When ordered In0.8Al0.2P [R3m, No. 160] is calculated with GFN1-xTB (tight binding), the compression modulus is 68 GPa. When Zr2Ni2In [P4/mbm, No. 127] is calculated with PBE, the cell parameter a is 7.212 Å and the unit-cell edge length c is 3.336 Å. We ran r2SCAN on an atomically thin sheet of MoVS4 (uniaxial ΔL/L_0 = +1% along the in-plane direction orthogonal to a shortest lattice vector) and found that its density of states within about 0.2 eV of the Fermi energy is 0.449 states/eV per atom, its elastic strain energy is 0.958 meV per atom and its uniaxial stress (tension positive) is 1.102 N/m. When h-MgO [P63/mmc, No. 194] is calculated with LDA, the calculated E_g (direct) is 3.308 eV. In the lab, MgO (Fm-3m) shows a band gap of 7.8 eV (direct).